With DD-RSH-CAM, we obtain for Ge on P's site in zinc-blende AlP (F-43m) a d_min(Ge–Al), q = +1 of 2.47 Å, a Δr(Ge) from the lattice site, q = +1 of 0.11 Å, a d_min(Ge–Al), q = 0 of 2.42 Å and a Δr(Ge) from the lattice site, q = 0 of 0.10 Å.
Calculations on a substitutional Ge impurity at the As site in CuAu-ordered Ga₀.₅Al₀.₅As (#115) (ordered alloy) with DD-RSH-CAM yield a d_min(Ge–Al), q = 0 of 2.43 Å and a Δr(Ge) from the lattice site, q = 0 of 0.07 Å.